Calculated properties

Crystal, Symmetry, Functional, Result
rhombohedral Ge1 In1 Te3, R-3, DFT-HSE06, calculated monolayer band gap 1.62 eV
orthorhombic Ba1 Ca1 Zn1, Cmcm, r2SCAN+rVV10, calculated monolayer band gap 0.00 eV
SrAt2, P-3m1, DFT-HSE06, calculated monolayer band gap 4.49 eV
triclinic stannous sulfide (SnS), P-1, DFT-HSE06, calculated monolayer band gap 2.30 eV
Ni(PF6)2, P-1, DFT-HSE06, calculated monolayer band gap 6.36 eV
FeZrCl6, C2/c, DFT-HSE06, calculated monolayer band gap 3.29 eV
WTe2, P63/mmc, DFT-HSE06, calculated monolayer band gap 1.48 eV
monoclinic Cl7 In3 Te1, Cm, DFT-HSE06, calculated monolayer band gap 3.45 eV
SnGeO3, R-3, DFT-HSE06, calculated monolayer band gap 4.74 eV
trigonal In1 Si1 Te3, P-31m, r2SCAN+rVV10, "calculated monolayer band gap 1.13 eV; calculated minimum direct band gap of the monolayer 1.18 eV; calculated Eg (monolayer, with SOC) 0.98 eV"
monoclinic O15 P5 V1, P21/m, DFT-HSE06, calculated monolayer band gap 2.51 eV
RbSnH, P21/m, DFT-HSE06, calculated monolayer band gap 0.99 eV
NaBeInF4, P21/m, DFT-HSE06, calculated monolayer band gap 5.04 eV
MgGeS3, C2/m, r2SCAN+rVV10, calculated monolayer band gap 2.20 eV
tetragonal Am1 F1 I1, P4/nmm, r2SCAN+rVV10, "calculated monolayer band gap 1.62 eV; calculated minimum direct band gap of the monolayer 1.66 eV; calculated Eg (monolayer, with SOC) 1.00 eV"
monoclinic Br6 Ge1 Np1, C2/m, DFT-HSE06, calculated monolayer band gap 2.06 eV